Calculated properties

rock-salt cesium hydride by DFT (r2SCAN) => density 3.43 g/cm³, energy above competing phases -260 meV/atom, cohesive energy 1.77 eV/atom; vs measured: density 3.42 g/cm³ (cubic, 298 K), cohesive energy 82 kcal/mol, or 1.78 eV per atom
Ta2MoB2 in P4/mbm by DFT (r2SCAN) => density 13.14 g/cm³, energy above competing phases -56 meV/atom, cohesive energy 7.55 eV/atom, states at Fermi level 0.21 per eV per atom
LiV3S4 in P-3m1 by DFT (r2SCAN) => density 3.80 g/cm³, energy above competing phases 8 meV/atom, cohesive energy 4.77 eV/atom, states at Fermi level 0.39 per eV per atom
CsF₆MnPd in P4₁ by r2SCAN+rVV10 => density 4.64 g/cm³, energy above competing phases 46 meV/atom, cohesive energy 4.04 eV/atom
F₆Li₂Pd in Pnnm by r2SCAN+rVV10 => density 4.14 g/cm³, cohesive energy 3.77 eV/atom; vs measured: F6Li2Pd (Na2SnF6 type, P42/mnm): density 4 g/cm³ (pycnometry)
Cs₂Li₂Te₄Ti in Ibam by DFT-PBE => density 4.16 g/cm³, cohesive energy 3.18 eV/atom
BiTaO₄ (bismuth tantalate) in P2/c by DFT (r2SCAN) => density 9.43 g/cm³, energy above competing phases 30 meV/atom, cohesive energy 6.00 eV/atom; vs measured: BiTaO4 (phase not stated): density 9.149 g/cm³ (from XRD lattice parameters)
BaGaRh₂ in P6₃/mmc by r2SCAN+rVV10 => density 7.33 g/cm³, energy above competing phases 75 meV/atom, cohesive energy 4.69 eV/atom, states at Fermi level 0.79 per eV per atom
LiP₂Sn₂ in R3̄m by rev-vdW-DF2 => density 4.49 g/cm³, energy above competing phases 61 meV/atom, states at Fermi level 0.39 per eV per atom
CaZnSn in P63mc by DFT (r2SCAN) => density 5.26 g/cm³, energy above competing phases -59 meV/atom, cohesive energy 2.86 eV/atom, states at Fermi level 0.09 per eV per atom
F₆MnTl₂ in P4₂/mmc by r2SCAN+U => density 6.13 g/cm³
AsCoFeO₅ in C2/c by DFT (r2SCAN) => density 4.76 g/cm³, energy above competing phases 28 meV/atom, cohesive energy 4.72 eV/atom